Calculated properties

At the DFT (r2SCAN) level, the dilute limit of O doping in MgTa2N3 (P63/mcm) shows a solution energy of O on the N site of -3.65 eV, an E_sol(O_N) at the solubility limit of 1.97 eV and a relaxation volume of O on the N site of 0.8 Å3.

According to DFT (r2SCAN), the dilute limit of O doping in Hf2AlN MAX phase (P63/mmc) has a solution energy of O on the N site of -4.25 eV, an E_sol(O_N) at the solubility limit of 1.24 eV and a relaxation volume of O on the N site of -1.5 Å3.

According to DFT (LDA), the dilute limit of O doping in Nb3N (Pnma) has a solution energy of O on the N site of -4.65 eV, an E_sol(O_N) at the solubility limit of 0.08 eV and a relaxation volume of O on the N site of -0.1 Å3.